Computed values

Task: estimate the LAK result for RhAsP (space group P2<sub>1</sub>/c, monoclinic) (remark: doubtful: it includes the strain energy of another functional's geometry).
Answer: energy of formation -0.5 eV/atom

Q: What does HSE give for the (11-20) facet of Y<sub>4</sub>CuZn<sub>2</sub>Ga (space group R-3m, rhombohedral) (12.4 Å film)?
A: The work function is 3.6 eV.